Computed values

crystal	symmetry	system	theory	remark	result
the gas-phase dissociative ionization e⁻ + TeO2F2 → TeO2F⁺ (rearranged) + F + 2 e⁻	-	-	B2GP-PLYP-D3(BJ)//ωB97X-D3(BJ)	not checked against measurements	thermochemical threshold energy at 0 K 13.40 eV
N(CH₃)₂ on W(110)	-	-	optB88-vdW//rev-vdW-DF2	the same calculation in rev-vdW-DF2 missed its lab check	formation energy (against CH4(g), NH3(g) and H2(g)) 0.46 eV
Cu₂O(100) with 5.6×10¹⁴ cm⁻² bridging OH (copper native oxide model)	-	reaction C4H12NSi* + H2O → C4H13NOSi + H* at a full inhibitor layer of bis(dimethylamino)dimethylsilane (bound by SiMe2(NMe2)2 + H* → SiC4H12N* + C2H7N; 1.4 per nm²), surface cell area 1.43 nm², p = 10 Pa	transition-state theory on rev-vdW-DF2//r2SCAN+rVV10	r2SCAN+rVV10 missed its lab check on layers' densities and losses; with estimated vibrations	log10 of the net rate per site in s⁻¹, ignoring competing reactions (150 °C) -13.4; log10 of the net rate per site in s⁻¹, ignoring competing reactions (250 °C) -10.8; log10 of the net rate per site in s⁻¹, ignoring competing reactions (350 °C) -9.0; log10 of the net rate per site in s⁻¹, ignoring competing reactions (450 °C) -7.7
amorphous InGaZnO₄ quenched at 270 K/ps	-	O atom (bonded to 1 In and 3 Zn; 3.06 Å from the defect) at interstitial H (charge -1; as H on metal; nearest metals Zn at 1.6 Å, In at 1.9 Å, Zn at 2.9 Å, In at 3.1 Å and Ga at 3.2 Å)	r2SCAN	such values missed their lab check; a learned potential made the glass; usually not the lowest form at this charge; the sign means little, as η is near 1	quadrupole coupling C_Q of ¹⁷O -1.68 MHz; field-gradient asymmetry η 0.90
HfO₂ in the monoclinic P21/c phase with cation-site fractions of 3.12% Al and 3.12% Sc and a compensating O-site vacancy fraction of 1.56%	-	cell and ions relaxed to zero stress, single Hf₃₀AlScO₆₃ SQS cell	HSE06 on r2SCAN+rVV10 geometries	not checked against measurements	calculated band gap (counting any defect levels) 5.47 eV
slab model of the orthorhombic Pca21 ZrO₂ (110) surface (free-standing, 8 cation layers)	-	biaxially strained by -1.5%, bare surfaces, polar axis [001]	HSE06 on r2SCAN+rVV10 geometries	not checked against measurements; the k-mesh can miss a band edge	electron affinity (from the bulk band edge, mean of both faces) 1.21 eV
first intermediate in the aqueous cleavage of the Si-Si bond of Si(SiH3)F2-SiH3 (a cluster model of silicon) by OH⁻	-	3 further explicit waters, etchant at 1 mol/L, associative path; at this point: adduct	B3LYP-D4/C-PCM	-	Si-Si distance (bond to the leaving group) 2.358 Å; Si-O distance (new bond) 1.703 Å; angle between the new bond and the bond to the leaving group 119 degrees
rutile TiO2	P42/mnm	Al on Ti's site next to a vacancy of O, charge 0, spin 1/2, about C1 symmetry, nucleus: Ti with 6 O at 1.99 to 2.08 Å, with the most spin	DD-PBE0 on HSE06 geometries	not checked against measurements	quadrupole coupling eQVzz/h of ⁴⁷Ti 28.1 MHz
α-Al₂O₃	-	vacancy on the aluminum sublattice (V_Al), charge +3, spin 2, about C1 symmetry, nucleus: O with 3 Al at 1.84 to 1.94 Å, 2.73 Å from the atom with the most spin	r2SCAN on HSE06 geometries	a lower, rearranged state exists; the state is in doubt; the ground state is unsure	quadrupole coupling eQVzz/h of ¹⁷O -9.39 MHz; net spin on the atom (in its Voronoi cell) 0.631 electrons
gaseous C2HF5	-	name: pentafluoroethane	ωB97M-V without VV10//ωB97X-D3(BJ)	-	dipole moment 1.54 D; mean static electronic polarizability 4.74 Å³
amorphous In-Ga-Zn oxide (In:Ga:Zn = 4:2:3)	-	O atom (bonded to 1 In and 2 Zn; 3.51 Å from the defect) at an O vacancy (charge 0; the missing O was bonded to 2 In and 2 Zn; nearest metals In at 2.1 Å, Zn at 2.1 Å, Zn at 2.6 Å, In at 3.2 Å and In at 3.5 Å)	HSE06 on r2SCAN geometries	such values missed their lab check; a learned potential made the glass; it may ionize in a larger cell; includes a lasting rearrangement of the glass	quadrupole coupling C_Q of ¹⁷O 5.75 MHz
a-SiO₂ with OH coverage of 4.1 nm⁻²	-	surface Si atom (bonded to H and 3 O; 1.2 Å below the adsorbate-free surface's top heavy atom) beside reacted AlHMe2 (split into C2H6Al (on O) and H (on Si)), surface coverage 0.69 nm⁻²	r2SCAN ΔSCF on r2SCAN+rVV10 geometries	its lab check passed, but had no case like this; one small patch, and a learned potential made the glass; the surface is metastable, as it has a lower form; other products may be lower	core-level Si 2p3/2 binding energy (from the vacuum level of the adsorbate-free surface, calibrated to one measured line) 108.47 eV; core-level Si 2p3/2 binding-energy shift (relative to the substrate's own line) -0.39 eV; initial-state part of the Si 2p3/2 shift (relative to the substrate's own line) -0.52 eV; final-state (screening) part of the Si 2p3/2 shift (relative to the substrate's own line) 0.13 eV
hexagonal GaN	-	interstitial oxygen (Oᵢ), in the q = 0 charge state	r2SCAN	such values missed their lab check	initial-state N 1s binding-energy shift from the perfect crystal (mean over 2 atoms 4.1 Å from the defect's centre) -0.16 eV; initial-state N 1s binding-energy shift from the perfect crystal (one atom 4.5 Å from the defect's centre) 0.12 eV
clean Ru(0001) surface	-	reaction Ru(tmm)(CO)3 → Ru(tmm)(CO)2* + CO* (Ru(tmm)(CO)3 = tricarbonyl(trimethylenemethane)ruthenium) at a full inhibitor layer of N,N-dimethylaniline (bound by PhNMe2 → C8H10N* + ½ H2; 1.9 per nm²), surface cell area 1.57 nm², p = 10 Pa	transition-state theory on r2SCAN+rVV10	not checked against measurements; from a constrained structure, not a true saddle; the inhibitors move aside, over an unknown barrier; the top may be a constrained point on the way into the layer; with estimated vibrations	Arrhenius activation energy of the reaction from the adsorbed state (250 °C) 1.13 eV; log10 of the prefactor of the reaction from the adsorbed state in s⁻¹ (250 °C) 12.5; log10 of the rate constant of the reaction from the adsorbed state in s⁻¹ (250 °C) 1.5; log10 of the reverse rate constant in s⁻¹ (250 °C) -4.4; log10 of the reaction probability per collision (250 °C) -11.2
single Rh atom on freestanding pristine monolayer ZrS₂ in the 1T phase	-	-	r2SCAN+rVV10	this method missed its lab check	binding energy (at its deepest site, against the free atom, positive if bound) 4.52 eV; energy relative to bulk Rh (at its deepest site) 1.26 eV
single Fe adatom on suspended graphene with a Stone–Wales (55-77) defect	-	-	RPBE on r2SCAN+rVV10 geometries	not checked against measurements; assumes that the spin changes freely	barrier to pass through the sheet from where it lands 2.58 eV
amorphous phase of In-Ga-Zn-O with 2:1:1 cation stoichiometry	-	O atom (bonded to 1 In, 1 Ga and 2 Zn; 2.97 Å from the defect) at an O vacancy holding one H (charge +1; as H on metal; the missing O was bonded to 1 Ga and 2 Zn; nearest metals Ga at 1.9 Å, Zn at 2.0 Å, Zn at 2.8 Å, Zn at 3.0 Å and Zn at 3.3 Å)	r2SCAN	such values missed their lab check; a learned potential made the glass; the sign means little, as η is near 1	quadrupole coupling C_Q of ¹⁷O 2.63 MHz; field-gradient asymmetry η 0.96
a-In-Sn-O with an In:Sn atomic ratio of 9:1	-	-	DD-PBE0	a learned potential made the glass; not checked against measurements; larger cells give narrower gaps	calculated gap with tail states 2.55 eV
WSi2	I4/mmm	(100) surface, C11b structure, 16.1 Å slab, relaxed in the 1×1 cell, cut between atomic planes 1.61 Å apart, with W and Si outermost on both sides, for the outermost Si atom	r2SCAN	-	outward displacement from the bulk site 0.34 Å; lateral displacement from the bulk site 1.71 Å; Bader charge -0.04 e; shortest Si-Si distance 2.247 Å
Ir(CH₂CHCH₂)(a) → Ir(CH₂CHCH)(a) + H(a) on IrAl(110)-Al/Ir	-	-	optB88-vdW//rev-vdW-DF2	the same calculation in rev-vdW-DF2 missed its lab check	activation barrier from the adsorbed reactant 0.89 eV
aqueous oxidation of the Si-As bond of SiH2(OH)-AsH2 (a cluster model of arsenic-doped silicon) by peracetic acid	-	1 M etchant, +3 explicit H2O, multi-step oxidation	ωB97M-V/SMD//B3LYP-D4	this method missed its lab check	Gibbs energy of the product complex relative to the separated reactants (25 °C) -377.2 kJ/mol
added Ru atom in a-Nb₂O₅	-	charge state +2, averaged over the lowest-energy site in each cell	r2SCAN	this method missed its lab check; a learned potential made the glass; an electronic state is unsure	distance from Ru to its nearest atom 2.01 Å
Sb-doped Pbcn HfO₂ (18.8 cat.% Sb) with compensating O vacancies on 4.69% of O sites	-	cell and ions relaxed to zero stress, single Hf₂₆Sb₆O₆₁ SQS cell	r2SCAN+rVV10	-	mean Bader charge of Sb 1.99 e; mean Bader charge of Hf 2.73 e; mean Bader charge of O -1.36 e
monoclinic HfO₂	-	interstitial gold (Auᵢ), total magnetic moment 1 μB for q = 0 and 0 μB for q = -1	HSE06	one charge is never the lowest (negative U)	mass-weighted displacement ΔQ between the charge states (0/-1) 9.68 amu^½ Å; largest displacement of an atom between the charge states (0/-1) 1.02 Å